indium(II) sulfide [#194], 2D sheet, 3-layer | PBE+D3(BJ) | VBM depth below vacuum 5.98 eV
Ti2NbCo4Al5 [#6] | DFT-PBEsol | volume per atom 13.4 Å3/atom